DFT results

Task: estimate the DFT (r2SCAN) result for Y2AgZn16 [R3m].
Answer: average Bader volume per Y atom 16.4 Å³, average Bader volume per Ag atom 18.7 Å³ and average Bader volume per Zn atom 15.3 Å³

Q: What does DFT (r2SCAN) give for intermetallic Sc5Ir2Sn4 [Pbam]?
A: The average Bader volume per Sc atom is 11.8 Å³, the average Bader volume per Ir atom is 25.9 Å³ and the average Bader volume per Sn atom is 28.7 Å³.

Task: estimate the r²SCAN+rVV10 result for C2H5KN3O4PS [P-1].
Answer: average Bader volume per S atom 37.3 Å³

Q: What does DFT (r2SCAN) give for Tl3PaF8 (thallium protactinium fluoride) [Pm-3m]?
A: The average Bader volume per Tl atom is 29.7 Å³, the average Bader volume per Pa atom is 15.0 Å³ and the average Bader volume per F atom is 15.1 Å³.

Q: What does DFT (r2SCAN) give for RuCu3Zn4 [P4/mmm]?
A: The average Bader volume per Ru atom is 16.8 Å³, the average Bader volume per Cu atom is 12.5 Å³ and the average Bader volume per Zn atom is 11.8 Å³.

Task: estimate the DFT (r2SCAN) result for Na2LiAs (sodium lithium arsenide) [P6_3/mmc].
Answer: average Bader volume per Na atom 10.7 Å³, average Bader volume per Li atom 4.4 Å³ and average Bader volume per As atom 60.1 Å³

Q: What does DFT (r2SCAN) give for YbBi2S4 (ytterbium bismuth sulfide) [Pnma]?
A: The average Bader volume per Yb atom is 16.4 Å³, the average Bader volume per Bi atom is 22.2 Å³ and the average Bader volume per S atom is 26.6 Å³.

Q: What does DFT (r2SCAN) give for intermetallic MgPd2Pt5 [I4/mmm]?
A: The average Bader volume per Mg atom is 4.8 Å³, the average Bader volume per Pd atom is 14.2 Å³ and the average Bader volume per Pt atom is 17.5 Å³.